When NaCd₂AlS₄ (space group I4̄2m) is calculated with GGA-PBEsol, the energy of formation is -0.9 eV per atom.

When V₂CSn (space group R3̄m) is calculated with GGA-PBEsol, the energy of formation is -0.4 eV per atom.

We ran SevenNet-0 (machine-learned potential) on Ga₃AlP₃As (space group Amm2) and found that its energy of formation is -0.5 eV per atom.

When KSeS7 (space group Cm) is calculated with vdW-DF2, the energy of formation is -0.4 eV per atom.